Calculated properties

| Formula | Space group | Method | Result | experiment |
|---|---|---|---|---|
| La2CrRuO6 | P2_1/c | r2SCAN meta-GGA | density 7.18 g/cm³; energy above competing phases 37 meV/atom; cohesive energy 6.24 eV/atom | - |
| YPt8Cu4 | I4/mmm | r2SCAN meta-GGA | density 16.11 g/cm³; energy above competing phases 74 meV/atom; cohesive energy 5.38 eV/atom; states at Fermi level 0.95 per eV per atom | - |
| Cu5FeS4 | R3m | r2SCAN meta-GGA | density 5.20 g/cm³; cohesive energy 3.90 eV/atom | Cu5FeS4 (bornite, Pbca): density = 5.08 g/cm³ |
| Li2PbTeO6 | Pnn2 | r2SCAN+rVV10 | density 6.84 g/cm³; energy above competing phases 19 meV/atom; cohesive energy 4.08 eV/atom | - |